We ran PBEsol on a (010)-oriented surface of orthorhombic InAlP2 in Pmc21, no. 26 (20.8 Å film) and found that its electron affinity is 3.99 eV.
When trigonal Cd2Hg2TeSe3 in P3m1, no. 156 is calculated with PBE, the computed band gap is 0.00 eV.
When cubic hafnium orthosilicate (HfSiO4) in F-43m, no. 216 is calculated with PBEsol (remark: doubtful: it includes the strain energy of another functional's geometry), the formation energy is -3.11 eV per atom. Measurements on HfSiO4 (hafnon (zircon structure), I41/amd) find a formation enthalpy of -2050.6 kJ/mol, or -3.5422 eV/atom (298 K, drop solution calorimetry).
We ran LDA on a neutral As-on-Sb antisite defect in cubic In4Sb3As in P-43m, no. 215 (32-atom cell) and found that its computed gap between filled and empty levels is 0.000 eV.
We ran r2SCAN on a nanosheet of rhombohedral PbSb2Te4 in R-3m, no. 166 (1 layer) (remark: doubtful: it includes the strain energy of another functional's geometry) and found that its formation energy is -0.22 eV per atom.
We ran PBEsol on a neutral Zn vacancy in ilmenite-type ZnTiO3 in R-3 (40-atom cell) and found that its net spin moment of the cell is 2 μB and its largest spin moment on one atom is 0.121 μB.
When a (001)-oriented slab of Zr2Ag (about 12 Å thick, with Hf for the outermost Zr) is calculated with PBEsol, the density of states within about 0.2 eV of the Fermi level is 1.555 states/eV per atom.
We ran LDA on a nanosheet of hexagonal InGaSe2 in P63mc, no. 186 (4 layers) (remark: doubtful) and found that its electron affinity is 4.77 eV.